{"compound": "cubic InAl₃P₄", "space_group": "P4̄3m, No. 215", "system": "Li_In, alloy with ordered site occupancies", "method": "DD-RSH-CAM", "0–0 transition energy for electron capture starting from charge state -1 [eV]": 1.56, "relaxation energy for electron capture in charge state -1 [eV]": 0.43, "⟨ħω⟩ (e⁻ capture, initial q = -1) [meV]": 38, "lower limit on the Huang–Rhys factor for electron capture by a center of charge -1": 11.4, "classical nonradiative multiphonon (NMP) barrier for electron capture in charge state -1 [eV]": 0.75, "emission maximum assuming radiative electron capture by a center of charge -1 [eV]": 1.13}
{"compound": "cubic strontium fluoride", "space_group": "Fm3̄m, No. 225", "system": "fluorite lattice, pulled along [111], free to deform laterally and in shear", "method": "r2SCAN meta-GGA", "lateral strain normal to both the tensile axis and [11̄0] at 15% elongation [%]": -3.5, "lateral strain normal to both the tensile axis and [11̄0] at 17.5% elongation [%]": -3.8, "lateral strain normal to both the tensile axis and [11̄0] at 20% elongation [%]": -4.1}
{"compound": "COOH(ads) on PhEt/Mo(321) (PhEt coverage 1.2 nm⁻²)", "system": "1.67 nm² cell, PhEt: ethylbenzene", "method": "r2SCAN+rVV10//rev-vdW-DF2", "remark": "the same calculation in rev-vdW-DF2 missed its lab check on clean surfaces", "E_f [H₂O(g)/CH₄(g)/H₂(g) reference] [eV]": 0.36}
{"compound": "hexagonal hafnium", "space_group": "P6₃/mmc, No. 194", "system": "interstitial Fe diffusion", "method": "r2SCAN meta-GGA", "Fe magnetic moment in the lowest-energy configuration [Bohr magnetons]": 0, "ground-state relaxation volume [Å³]": 14.7, "shortest Fe-Hf distance in the lowest-energy state [Å]": 2.38}
{"compound": "cubic MgZn₃Se₄", "space_group": "P4̄3m, No. 215", "system": "W_Mg, alloy with ordered site occupancies", "method": "DD-RSH-CAM", "nearest-neighbor W-Se distance (charge state +2) [Å]": 2.44, "Δr(W) from the lattice site, q = +2 [Å]": 0.02, "nearest-neighbor W-Se distance (charge state +1) [Å]": 2.50, "Δr(W) from the lattice site, q = +1 [Å]": 0.16, "nearest-neighbor W-Se distance (charge state 0) [Å]": 2.55, "Δr(W) from the lattice site, q = 0 [Å]": 0.01}
{"compound": "polar orthorhombic (Pca21) Hf₀.₅Zr₀.₅O₂ with Y on 12.5% of the cation sites and Mo on 6.25% of the cation sites", "system": "fully relaxed, one Hf₁₃Zr₁₃Y₄Mo₂O₆₄ SQS, lowest unconstrained polarization switching pathway found for 32 f.u.", "method": "HSE06 on r2SCAN+rVV10 geometries", "remark": "the saddle is unconfirmed", "theoretical bandgap (at the transition state) [eV]": 3.26}
{"compound": "α-cristobalite SiO₂(101) with a single-silanol density of 4.9 nm⁻²", "system": "band of the bend of CH bonded to two O (the lower in wavenumber of 2 such; one mode per cell) at the reacting site after the step O-HfCl3* + HCOOH → O-HfCl2(O2CH)* + HCl (earlier: HfCl4 binds at O-H and loses Cl as HCl), cell covering 1.6 square nanometres", "method": "DFT (PBEsol)", "remark": "not checked against measurements; another conformer than in r2SCAN+rVV10; the product may have lower forms", "IR band intensity per simulation cell (electric field along the surface normal) [km/mol]": 6.3}
{"compound": "hexagonal molybdenum ditelluride", "system": "Ba_Mo, optimal growth conditions for doping, Ba at -4.14 eV and Mo at -0.77 eV on a chemical-potential scale where the pure elements are 0", "method": "r2SCAN+rVV10 with HSE06 band edges", "remark": "not converged with the cell's size; the defect may not keep this charge in a larger cell; not checked against measurements", "E_form at the VBM (q = +2) [eV]": 6.10}
{"compound": "silicon nitride wet-etch step in which aqueous H₃O⁺ breaks the Si-N bond of the model cluster SiF₃-N(SiH₃)₂ by acid hydrolysis", "system": "1 extra explicit H2O, 1 M etchant, associative mechanism", "method": "DLPNO-CCSD(T)/CBS//B3LYP-D4 plus ωB97M-V/SMD solvation", "remark": "this method missed its lab check; with so few waters the separated reactants lie too high, so the etchant seems too reactive", "Gibbs free energy change from the separated reactants to the product complex at 25 °C [kJ/mol]": -13.5}
{"compound": "hydroxylated monoclinic HfO2(-111), with 2.3 terminal OH and 2.3 bridging OH per nm², after 3.1 exchanges per nm² of OH for Cl", "system": "one impact of a neutral 25 eV Ar atom, incident along the normal, aimed at a point 0.1 Å from the highest Hf atom, on a line that passes 1.87 Å from O at the top and 0.10 Å from Hf 1.0 Å below the top, slab at 0 K, depths below the host's highest atom, negative above it", "method": "r2SCAN molecular dynamics", "remark": "one trajectory, not a mean", "instantaneous penetration depth of the projectile at 1.2 fs [Å]": -3.67, "instantaneous penetration depth of the projectile at 7.1 fs [Å]": -3.02, "instantaneous penetration depth of the projectile at 13 fs [Å]": -2.37, "instantaneous penetration depth of the projectile at 18.9 fs [Å]": -1.73, "instantaneous penetration depth of the projectile at 25 fs [Å]": -1.10, "instantaneous penetration depth of the projectile at 32.8 fs [Å]": -0.55}
{"compound": "tetragonal hafnium silicate", "space_group": "I4₁/amd, No. 141", "system": "(F_O + P_Si) complex, charge +1, spin 1/2, about Cs symmetry, nucleus: Si with 4 O at 1.62 to 1.65 Å, 2.71 Å from the atom with the most spin", "method": "PBEsol on HSE06 geometries", "remark": "this charge is never the stable one; the isotropic part lacks core polarization", "isotropic part of the ²⁹Si hyperfine tensor [MHz]": 10.9, "anisotropic ²⁹Si hyperfine constant b (A∥ = a + 2b) [MHz]": -1.24}
{"compound": "cubic copper", "space_group": "Fm3̄m, No. 225", "system": "solute element Co at the (111)-oriented free surface, surface: vicinal (332) (unreconstructed), step: B (close-packed, triangular microfacet), terrace width: 11.7 Å, line density: 1 Co/7.6 Å of step, site: substitutional Co_Cu in the step edge", "method": "LDA on rescaled PBEsol geometries", "Co magnetic moment [Bohr magnetons]": 1.4}